Task: estimate the DFT-PBEsol result for W₂Ta₂Si₃Ge [Pmm2, orthorhombic].
Answer: theoretical density 12.04 g/cm^3, average nearest-neighbor distance ⟨dNN⟩ 2.567 angstrom, unit-cell edge length a 3.020 angstrom, unit-cell parameter b 7.725 angstrom, c 5.242 angstrom and mean distance d_avg of the 12 nearest atoms from the Ta site 2.835 angstrom

Q: What does PBE+D3(BJ) give for SnWS₂Se₂ [P6̄m2, hexagonal]?
A: The theoretical density is 7.001 g/cm^3, the average nearest-neighbor distance ⟨dNN⟩ is 2.609 angstrom, the unit-cell edge length a is 3.307 angstrom, the c is 13.14 angstrom and the mean distance d_avg of the 6 nearest atoms from the Sn site is 2.775 angstrom.

Q: What does DFT-PBE give for CaHfH₆ [R3̄m, rhombohedral]?
A: The theoretical density is 6.107 g/cm^3, the average nearest-neighbor distance ⟨dNN⟩ is 1.994 angstrom, the unit-cell edge length a is 3.462 angstrom, the c is 17.65 angstrom and the mean distance d_avg of the 14 nearest atoms from the Ca site is 2.393 angstrom.

Q: What does DFT (r2SCAN) give for La₂CH₂ [I4̄m2, tetragonal]?
A: The theoretical density is 3.680 g/cm^3, the average nearest-neighbor distance ⟨dNN⟩ is 2.411 angstrom, the unit-cell edge length a is 4.298 angstrom, the c is 14.26 angstrom and the mean distance d_avg of the 5 nearest atoms from the La site is 2.438 angstrom.

Task: estimate the DFT (r2SCAN) result for GaSbPAs [R3m, rhombohedral].
Answer: theoretical density 4.306 g/cm^3, average nearest-neighbor distance ⟨dNN⟩ 2.492 angstrom, unit-cell edge length a 3.872 angstrom, c 26.50 angstrom and mean distance d_avg of the 4 nearest atoms from the Sb site 2.978 angstrom

Experiment gives ZrS2 (C6 (CdI2 type), P-3m1) a density of 3.87 g/cm³ (298 K).
Q: What does DFT-PBE give for ZrS2 [P42/nmc]?
A: The theoretical density is 4.133 g/cm^3, the average nearest-neighbor distance ⟨dNN⟩ is 2.555 angstrom, the unit-cell edge length a is 4.416 angstrom, the c is 6.402 angstrom and the mean distance d_avg of the 2 nearest atoms from the S site is 2.555 angstrom.

In experiments on unstrained MgAg (beta', Pm-3m), the density is 6.089 g/cm³ (single crystal, 150 K).
Task: estimate the DFT-PBE result for B2 MgAg [Pm-3m] (+3% uniaxial strain along [110]).
Answer: theoretical density 5.845 g/cm^3, average nearest-neighbor distance ⟨dNN⟩ 2.878 angstrom, shortest center-to-vertex distance in the Mg coordination polyhedron 2.878 angstrom, maximum distance from Mg to its first-shell neighbors 2.925 angstrom and mean transverse normal strain -0.795 %

As measured, W (Im-3m) has a density of 19.3 g/cm³ (bulk). As measured, W (cubic close packed, Fm-3m) has a = 4.17 Å (film, evaporated on to cold surface).
Q: What does DFT-PBE give for W (tungsten) [Fm3̄m, cubic]?
A: The theoretical density is 18.54 g/cm^3, the average nearest-neighbor distance ⟨dNN⟩ is 2.856 angstrom, the unit-cell edge length a is 4.039 angstrom and the mean distance d_avg of the 12 nearest atoms from the W site is 2.856 angstrom.

Q: What does DFT-PBE give for GaAlP₂ [P4̄m2, tetragonal]?
A: The theoretical density is 3.150 g/cm^3, the average nearest-neighbor distance ⟨dNN⟩ is 2.383 angstrom, the unit-cell edge length a is 3.898 angstrom, the c is 5.505 angstrom and the mean distance d_avg of the 4 nearest atoms from the P site is 2.386 angstrom.

Q: What does DFT-PBE give for Mg₆ZnSe₇ [R3̄m, rhombohedral]?
A: The theoretical density is 4.382 g/cm^3, the average nearest-neighbor distance ⟨dNN⟩ is 2.739 angstrom, the unit-cell edge length a is 3.882 angstrom, the c is 66.54 angstrom and the mean distance d_avg of the 6 nearest atoms from the Se site is 2.745 angstrom.

Task: estimate the DFT-PBE result for InGa₂Al₃P₆ [P31m, trigonal].
Answer: theoretical density 3.326 g/cm^3, average nearest-neighbor distance ⟨dNN⟩ 2.397 angstrom, unit-cell edge length a 6.817 angstrom, c 6.464 angstrom and mean distance d_avg of the 4 nearest atoms from the P site 2.417 angstrom

Task: estimate the DFT (r2SCAN) result for Au₃Pd [Pmmn, orthorhombic].
Answer: theoretical density 17.13 g/cm^3, average nearest-neighbor distance ⟨dNN⟩ 2.832 angstrom, unit-cell edge length a 4.789 angstrom, unit-cell parameter b 5.745 angstrom, c 4.915 angstrom and mean distance d_avg of the 12 nearest atoms from the Pd site 2.879 angstrom